Compound & Space group & Case & Method & Remark & Result \\
\hline
InB$_5$N$_6$ & P-6m2 & - & LDA & doubtful & DOS within ~0.4 eV of E$_F$ 0.072 states/eV per atom \\
Si$_2$GeSb$_4$ & P2$_1$/m & - & PBE & - & DOS within ~0.4 eV of E$_F$ 0.353 states/eV per atom \\
NiO & - & 2D form, constrained to the SnO lattice & PBE & - & DOS within ~0.4 eV of E$_F$ 0.874 states/eV per atom; spin polarization P close to the Fermi level -47.57 %; maximum spin magnetic moment on a single atom 0.914 μ_B \\
Hf$_3$NbTi$_2$N$_6$ & C2/m & - & LAK & - & DOS within ~0.4 eV of E$_F$ 0.409 states/eV per atom \\
Lu4PdCd & F-43m & - & WC & - & DOS within ~0.4 eV of E$_F$ 0.877 states/eV per atom \\
Nb$_3$W$_3$Co$_6$Cu & Cm & - & PBEsol & - & DOS within ~0.4 eV of E$_F$ 1.146 states/eV per atom; spin polarization P close to the Fermi level -0.24 %; maximum spin magnetic moment on a single atom 0.066 μ_B \\
Au$_2$HgSn & P-6m2 & under 2 GPa pressure & PBEsol & - & DOS within ~0.4 eV of E$_F$ 0.345 states/eV per atom \\
Ta$_5$HfN$_6$ & P-62m & - & optB88-vdW & - & DOS within ~0.4 eV of E$_F$ 0.137 states/eV per atom \\
Ba$_3$TaTi$_2$O$_9$ & P4/mmm & ε_[100] = -3%, uniaxial & revPBE & doubtful & DOS within ~0.4 eV of E$_F$ 0.191 states/eV per atom; spin polarization P close to the Fermi level 9.30 % \\
CoNiSi$_4$ & I4$_1$/amd & - & LDA & - & DOS within ~0.4 eV of E$_F$ 0.191 states/eV per atom \\
RuCo2Ni2Si10 & I4mm & at 4 GPa & PBE & - & DOS within ~0.4 eV of E$_F$ 0.278 states/eV per atom \\
Fe2SSe & P21/m & - & revPBE & - & DOS within ~0.4 eV of E$_F$ 0.614 states/eV per atom; maximum spin magnetic moment on a single atom 2.625 μ_B \\
Tl5Te3 & I4/mcm & +1% biaxial strain in the (100) plane & rev-vdW-DF2 & - & DOS within ~0.4 eV of E$_F$ 0.332 states/eV per atom \\
NbV$_2$WSi$_8$ & Pmmm & under 2 GPa pressure & PBE & - & DOS within ~0.4 eV of E$_F$ 0.340 states/eV per atom \\
ordered NbWSe$_{3.5}$Te$_{0.5}$ & Cm & +3% equibiaxial strain in (100), other strain components zero & LDA & doubtful & DOS within ~0.4 eV of E$_F$ 0.461 states/eV per atom \\
CoWP & Pnma & ε_[010] = +1%, uniaxial & PBEsol & - & DOS within ~0.4 eV of E$_F$ 0.610 states/eV per atom; E$_{strain}$ 0.930 meV/atom; uniaxial stress σ (positive in tension) 2.648 GPa \\